Calculated properties

Calculations on (cyclopentadienyl)tris(dimethylamido)hafnium adsorbed on a full inhibitor layer of methanesulfonic acid (bound by MeSO3H + OH* → CH3SO3* + H2O; 3.4 per nm²) on amorphous SiO2 surface bearing 4.1 OH groups per nm² (supercell area 1.45 nm², p_gas = 10 Pa) with transition-state theory on optB88-vdW//r2SCAN+rVV10 (remark: not checked against measurements; one patch of a glass that a learned potential made; the slab has a lower form; with estimated vibrations) yield a log10 of the equilibrium fractional coverage by the intact molecule, ignoring reactions (250 °C) of -6.6.
With transition-state theory on rev-vdW-DF2//r2SCAN+rVV10, we obtain for MoCl5 adsorbed on a full inhibitor layer of acetylacetone (enol) (bound by Hacac + OH* → C5H7O2* + H2O; 2.0 per nm²), less one molecule per cell, on amorphous TiO2 surface bearing 4.1 OH groups per nm² (supercell area 1.46 nm², p_gas = 10 Pa) (remark: not checked against measurements; one patch of a glass that a learned potential made; with estimated vibrations) a log10 of the equilibrium fractional coverage by the intact molecule, ignoring reactions (400 °C) of -5.9.
With transition-state theory on optB88-vdW//r2SCAN+rVV10, we obtain for (cyclopentadienyl)tris(dimethylamido)hafnium adsorbed on a full inhibitor layer of isopropanol (bound by iPrOH → C3H7O* + ½ H2; 3.8 per nm²), less one molecule per cell, on bare (0001) face of ruthenium (supercell area 1.57 nm², p_gas = 10 Pa) (remark: not checked against measurements; with estimated vibrations) a log10 of the equilibrium fractional coverage by the intact molecule, ignoring reactions (250 °C) of -7.2.
With transition-state theory on HSE06-D3(BJ)//r2SCAN+rVV10, we obtain for WCl5 adsorbed on a full inhibitor layer of aniline (bound by aniline + OH* → C6H6N* + H2O; 4.5 per nm²), less one molecule per cell, on amorphous Al2O3 surface bearing 7.2 OH groups per nm² (supercell area 1.11 nm², p_gas = 10 Pa) (remark: not checked against measurements; one patch of a glass that a learned potential made; the slab has a lower form; with estimated vibrations) a log10 of the equilibrium fractional coverage by the intact molecule, ignoring reactions (400 °C) of -7.7.
Calculations on Mo(CO)6 adsorbed on amorphous Ta2O5 surface bearing 4.7 OH groups per nm² (supercell area 1.27 nm², p_gas = 10 Pa) with transition-state theory on r2SCAN+rVV10 (remark: not checked against measurements; one patch of a glass that a learned potential made; the slab has a lower form) yield a log10 of the equilibrium fractional coverage by the intact molecule, ignoring reactions (250 °C) of -6.3.
With transition-state theory on rev-vdW-DF2//r2SCAN+rVV10, we obtain for tetrakis(tert-butoxo)hafnium adsorbed on amorphous HfO2 surface bearing 6.7 OH groups per nm² (supercell area 2.39 nm², p_gas = 10 Pa) (remark: not checked against measurements; one patch of a glass that a learned potential made) a log10 of the equilibrium fractional coverage by the intact molecule, ignoring reactions (250 °C) of -4.7.
Calculations on MoO2Cl2 adsorbed on a full inhibitor layer of 1,3-dimethylimidazol-2-ylidene (bound by IMe → C5H7N2* + ½ H2; 2.6 per nm²) on bare (110) face of molybdenum (supercell area 1.54 nm², p_gas = 10 Pa) with transition-state theory on optB88-vdW//r2SCAN+rVV10 (remark: not checked against measurements; the inhibitors move aside, over an unknown barrier; with estimated vibrations) yield a log10 of the equilibrium fractional coverage by the intact molecule, ignoring reactions (400 °C) of -3.4.
With transition-state theory on optB88-vdW//r2SCAN+rVV10, we obtain for GeH4 adsorbed on Si(100)-(2×1), with one Cl on each dimer atom (1.18 nm² cell, gas at 10 Pa) (remark: not checked against measurements) a log10 of the equilibrium fractional coverage by the intact molecule, ignoring reactions (250 °C) of -8.0.
Calculations on MoOCl4 adsorbed on a full inhibitor layer of butanethiol (bound by BuSH → C4H9* + S* + ½ H2; 2.7 per nm²), less one molecule per cell, on bare (110) face of tungsten (supercell area 1.48 nm², p_gas = 10 Pa) with transition-state theory on optB88-vdW//r2SCAN+rVV10 (remark: not checked against measurements; with estimated vibrations) yield a log10 of the equilibrium fractional coverage by the intact molecule, ignoring reactions (400 °C) of 0.0.
Calculations on tricarbonyl(2,3-dimethylbutadiene)ruthenium adsorbed on a full inhibitor layer of butanal (bound by butanal → C4H7O* + ½ H2; 5.6 per nm²) on bare TiN(100) slab (supercell area 1.78 nm², p_gas = 10 Pa) with transition-state theory on optB88-vdW//r2SCAN+rVV10 (remark: not checked against measurements; with estimated vibrations) yield a log10 of the equilibrium fractional coverage by the intact molecule, ignoring reactions (250 °C) of -7.0.
Calculations on tricarbonyl(trimethylenemethane)ruthenium adsorbed on a full inhibitor layer of hexafluoroacetylacetone (enol) (bound by Hhfac + NH2* → C5HO2F6* + NH3; 1.7 per nm²) on amorphous Si3N4 surface with 4.3 NH2 nm⁻² and 4.3 NH nm⁻² (supercell area 1.16 nm², p_gas = 10 Pa) with transition-state theory on HSE06-D3(BJ)//r2SCAN+rVV10 (remark: not checked against measurements; one patch of a glass that a learned potential made; the slab has a lower form; with estimated vibrations) yield a log10 of the equilibrium fractional coverage by the intact molecule, ignoring reactions (250 °C) of -10.2.
With transition-state theory on HSE06-D3(BJ)//r2SCAN+rVV10, we obtain for tetrakis(dimethylamido)hafnium adsorbed on a full inhibitor layer of aniline (bound by aniline + OH* → C6H6N* + H2O; 2.7 per nm²) on native oxide of molybdenum, modeled as amorphous MoO3 with 4.1 OH per nm² (supercell area 1.46 nm², p_gas = 10 Pa) (remark: not checked against measurements; one patch of a glass that a learned potential made; with estimated vibrations) a log10 of the equilibrium fractional coverage by the intact molecule, ignoring reactions (250 °C) of 0.0.
With transition-state theory on optB88-vdW//r2SCAN+rVV10, we obtain for benzotriazole adsorbed on bare (111) face of copper (supercell area 0.88 nm², p_gas = 10 Pa) (remark: not checked against measurements) a log10 of the equilibrium fractional coverage by the intact molecule, ignoring reactions (250 °C) of -5.6.
With transition-state theory on optB88-vdW//r2SCAN+rVV10, we obtain for tetrakis(dimethylamido)hafnium adsorbed on a full inhibitor layer of ethanol (bound by EtOH → C2H5O* + ½ H2; 4.2 per nm²), less one molecule per cell, on bare (111) face of platinum (supercell area 1.67 nm², p_gas = 10 Pa) (remark: not checked against measurements; with estimated vibrations) a log10 of the equilibrium fractional coverage by the intact molecule, ignoring reactions (250 °C) of -4.0.
Calculations on tetrakis(dimethylamido)hafnium adsorbed on a full inhibitor layer of trimethoxy(propyl)silane (bound by Si(nPr)(OMe)3 + H* → SiC5H13O2* + CH4O; 2.0 per nm²), less one molecule per cell, on amorphous WO3 with 4.1 OH per nm² (a model of tungsten's native oxide) (1.46 nm² cell, gas at 10 Pa) with transition-state theory on r2SCAN+rVV10 (remark: not checked against measurements; one patch of a glass that a learned potential made; with estimated vibrations) yield a log10 of the equilibrium fractional coverage by the intact molecule, ignoring reactions (250 °C) of -5.7.